Simulation summary

At the GW (G₀W₀@r²SCAN) level, ordered In$_{0.8}$Ga$_{0.2}$P$_{0.6}$Sb$_{0.4}$ in #44 shows a computed bandgap of 0.46 eV.